{"compound": "B1 MgO(110) surface", "system": "7.5 Å slab", "method": "PBE", "mean nearest-neighbour distance [Å]": 2.053, "distance between the top and bottom atomic planes of the slab [Å]": 5.919, "minimum distance between any two atoms [Å]": 2.024}
{"compound": "zinc-blende ZnS", "space_group": "F-43m", "system": "Cu substituting for Zn, 12.5% Cu", "method": "r2SCAN", "cell parameter a [Å]": 5.362, "average distance from the impurity site to the 4 nearest atoms [Å]": 2.287, "relative change in mean atomic volume [%]": -1.524}
{"compound": "NbWSSe3", "space_group": "P3m1", "system": "Mo substituting for W, 1 in 4", "method": "r2SCAN+D3(BJ)", "remark": "doubtful", "N(E) within ~0.4 eV of EF [states/eV per atom]": 0.390}
{"compound": "C2 Nb1 Ti1(10-10) surface", "space_group": "R-3m", "system": "5.4 Å slab", "method": "PBEsol", "mean nearest-neighbour distance [Å]": 2.010, "distance between the top and bottom atomic planes of the slab [Å]": 4.174, "minimum distance between any two atoms [Å]": 1.994}